DFT results

| Crystal | Symmetry | Theory | Result |
|---|---|---|---|
| triclinic Ag(TeO3)Cl | No. 2 | r²SCAN+rVV10 | crystallographic density D_x 5.03 g/cm^3; decomposition energy ΔE_d (compound minus competing phases) 239 meV/atom; cohesive energy of the solid 3.25 eV/atom |
| triclinic Cs24Cr7VO28 | No. 1 | DFT-HSE06 | crystallographic density D_x 4.68 g/cm^3; decomposition energy ΔE_d (compound minus competing phases) 11 meV/atom |
| Pb3ZrTi2O9 | Pmm2 | DFT-r2SCAN | crystallographic density D_x 7.76 g/cm^3; decomposition energy ΔE_d (compound minus competing phases) 22 meV/atom; cohesive energy of the solid 5.84 eV/atom |
| cubic La31Ti | No. 221 | DFT-r2SCAN | crystallographic density D_x 6.07 g/cm^3; cohesive energy of the solid 3.93 eV/atom; total density of states (TDOS) at E_F 1.21 per eV per atom |
| rhombohedral Ti2Ta2NbC5 | No. 160 | DFT-r2SCAN | crystallographic density D_x 9.41 g/cm^3; decomposition energy ΔE_d (compound minus competing phases) 40 meV/atom; cohesive energy of the solid 7.77 eV/atom; total density of states (TDOS) at E_F 0.29 per eV per atom |
| tetragonal BaAg2O4 | No. 88 | r²SCAN+U | crystallographic density D_x 6.55 g/cm^3; decomposition energy ΔE_d (compound minus competing phases) -90 meV/atom |
| orthorhombic Ni5ZrO4(BO3)2 | No. 62 | DFT-r2SCAN | crystallographic density D_x 5.39 g/cm^3; decomposition energy ΔE_d (compound minus competing phases) 3 meV/atom; cohesive energy of the solid 5.86 eV/atom |
| TeSe | P3121 | r²SCAN+rVV10 | crystallographic density D_x 5.66 g/cm^3; decomposition energy ΔE_d (compound minus competing phases) 0 meV/atom; cohesive energy of the solid 2.62 eV/atom |